Calculated properties

When monoclinic BiFO2Pb (C2/m, #12) is calculated with r2SCAN meta-GGA, the atomic volume is 18 A^3/atom.